Calculated properties

Within optB88-vdW//rev-vdW-DF2, the reaction W(C6H6)2(g) + 12 O3(g) → W(s) + C6H6(g) + 6 CO2(g) + 3 H2(g) + 12 O2(g) (remark: this method missed its lab check, putting depositions too far uphill) is found to have an electronic reaction energy of -42.64 eV, a reaction free energy with each gas at 1 bar (200 °C) of -48.90 eV, a reaction free energy with each gas at 1 bar (300 °C) of -50.15 eV and a reaction free energy with each gas at 1 bar (400 °C) of -51.38 eV.

Within RPBE//rev-vdW-DF2, the net deposition reaction HfF4 (g) + 8 SiH2I2 (g) -> HfSi2 (s) + 4 SiI4 (g) + 2 SiF2 (g) + 8 H2 (g) (remark: this method missed its lab check, putting depositions too far uphill) is found to have an electronic reaction energy of 3.61 eV, a reaction free energy with each gas at 1 bar (200 °C) of 1.27 eV, a reaction free energy with each gas at 1 bar (300 °C) of 0.85 eV and a reaction free energy with each gas at 1 bar (400 °C) of 0.41 eV.

Within optB88-vdW//rev-vdW-DF2, the reaction NiCp2(g) + 10 O2(g) → Ni(s) + 10 CO2(g) + 5 H2(g) (remark: this method missed its lab check, putting depositions too far uphill) is found to have an electronic reaction energy of -41.85 eV, a reaction free energy with each gas at 1 bar (200 °C) of -44.28 eV, a reaction free energy with each gas at 1 bar (300 °C) of -44.67 eV and a reaction free energy with each gas at 1 bar (400 °C) of -45.09 eV.

the reaction Hf(CH3)2Cp2(g) + 2 SiH2I2(g) → HfSi(s) + 2 CpH(g) + SiI4(g) + 1/2 C2H4(g) + H2(g) + CH4(g) was studied in r2SCAN+rVV10//rev-vdW-DF2 (remark: this method missed its lab check, putting depositions too far uphill), where its electronic reaction energy equals 0.74 eV, its reaction free energy with each gas at 1 bar (200 °C) equals -0.65 eV, its reaction free energy with each gas at 1 bar (300 °C) equals -0.94 eV and its reaction free energy with each gas at 1 bar (400 °C) equals -1.23 eV.

Within optB88-vdW//rev-vdW-DF2, the reaction Ni(CH2CHCH2)Cp(g) + 5/2 SiH2Cl2(g) → NiSi2(s) + CpH(g) + 1/2 SiCl2(g) + 3/2 C2H2(g) + H2(g) + 4 HCl(g) (remark: this method missed its lab check, putting depositions too far uphill) is found to have an electronic reaction energy of 5.69 eV, a reaction free energy with each gas at 1 bar (200 °C) of 2.48 eV, a reaction free energy with each gas at 1 bar (300 °C) of 1.89 eV and a reaction free energy with each gas at 1 bar (400 °C) of 1.29 eV.

Within rev-vdW-DF2, the reaction Pt(acac)2(g) + 3/4 Zn(C2H5)2(g) → Pt(s) + 3/4 Zn(g) + 7/4 Hacac(g) + 15/8 C2H4(g) + 1/2 CO(g) (Hacac: acetylacetone (enol), acac: acetylacetonate) (remark: this method missed its lab check, putting depositions too far uphill) is found to have an electronic reaction energy of 0.83 eV, a reaction free energy with each gas at 1 bar (200 °C) of -1.61 eV, a reaction free energy with each gas at 1 bar (300 °C) of -2.08 eV and a reaction free energy with each gas at 1 bar (400 °C) of -2.53 eV.

the reaction CoCp2(g) + CH3CH(CH3)OH(g) → Co(s) + 2 CpH(g) + CH3C(CH3)O(g) was studied in RPBE//rev-vdW-DF2 (remark: this method missed its lab check, putting depositions too far uphill), where its electronic reaction energy equals 0.03 eV, its reaction free energy with each gas at 1 bar (200 °C) equals -0.90 eV, its reaction free energy with each gas at 1 bar (300 °C) equals -1.07 eV and its reaction free energy with each gas at 1 bar (400 °C) equals -1.24 eV.

the reaction Ru(C6H6)(chd)(g) + 8 H2(g) → Ru(s) + C6H6(g) + 6 CH4(g) (chd: 1,3-cyclohexadiene) was studied in rev-vdW-DF2 (remark: this method missed its lab check, putting depositions too far uphill), where its electronic reaction energy equals -7.40 eV, its reaction free energy with each gas at 1 bar (200 °C) equals -5.58 eV, its reaction free energy with each gas at 1 bar (300 °C) equals -5.44 eV and its reaction free energy with each gas at 1 bar (400 °C) equals -5.27 eV.

Within RPBE//rev-vdW-DF2, the reaction Co(acac)2(g) + 2 SiH4(g) → CoSi2(s) + 2 CH3CCH(g) + 2 HCHO(g) + 2 CO(g) + 5 H2(g) (acac: acetylacetonate) (remark: this method missed its lab check, putting depositions too far uphill) is found to have an electronic reaction energy of 5.80 eV, a reaction free energy with each gas at 1 bar (200 °C) of -0.56 eV, a reaction free energy with each gas at 1 bar (300 °C) of -1.71 eV and a reaction free energy with each gas at 1 bar (400 °C) of -2.86 eV.

Within optB88-vdW//rev-vdW-DF2, the reaction Rh(CH2CHCHCH2)Cp(g) + 1/2 CH3OH(g) → Rh(s) + CpH(g) + CH2CHCHCH2(g) + 1/2 HCHO(g) (remark: this method missed its lab check, putting depositions too far uphill) is found to have an electronic reaction energy of 0.33 eV, a reaction free energy with each gas at 1 bar (200 °C) of -0.62 eV, a reaction free energy with each gas at 1 bar (300 °C) of -0.80 eV and a reaction free energy with each gas at 1 bar (400 °C) of -0.98 eV.